Computed values

formula	space group	method	result
NaZnSb (sodium zinc antimonide)	P4/nmm	HSE	theoretical direct band gap 0.07 eV
Mg3In2P4	P-3m1	r²SCAN	theoretical direct band gap 0.76 eV
RbNa2Bi	Pmmn	HSE	theoretical direct band gap 0.30 eV
Li2Be(CN2)2	Ccce	HSE	theoretical direct band gap 5.69 eV; density 1.72 g/cc; energy relative to competing phases 5 meV per atom